{"formula": "H-covered Ge(111)", "case": "neutral S atom on Ge's site, 1.25 nm² cell", "xc": "rev-vdW-DF2//r²SCAN+rVV10", "remark": "r2SCAN+rVV10 missed its lab check", "segregation energy from the eighth atomic layer to the top atomic layer, with that site's H gone to the gas as ½ H2 (negative if favourable) [eV]": -1.19}